{"formula": "bare Co(0001)", "case": "ordered monolayer of the amine C12H27N (R-NH2 → RNH2*, R = dodecyl)", "xc": "BEEF-vdW on rev-vdW-DF2 geometries", "remark": "not checked against measurements; a small difference, which magnifies errors", "reaction energy per added molecule (on going from 3.81 to 4.76 per nm², negative if favourable) [eV]": -2.0, "reaction energy per added molecule (on going from 4.76 to 5.44 per nm², negative if favourable) [eV]": -0.3}
{"formula": "clean W(110)", "case": "reaction MoOF4 → MoF4* + O* at a full inhibitor layer of bis(dimethylamino)dimethylsilane (bound by SiMe2(NMe2)2 → SiC4H12N* + C2H6N*; 1.3 per nm²), 1.48 nm² surface unit cell, gas-phase pressure of 10 Pa", "xc": "transition-state theory on rev-vdW-DF2//r2SCAN+rVV10", "remark": "not checked against measurements; from a constrained structure, not a true saddle; the top may be a constrained point on the way into the layer; with estimated vibrations", "log10 of the net rate per site in s⁻¹, ignoring competing reactions (250 °C)": 4.2, "log10 of the net rate per site in s⁻¹, ignoring competing reactions (400 °C)": 3.9, "log10 of the net rate per site in s⁻¹, ignoring competing reactions (550 °C)": 1.0}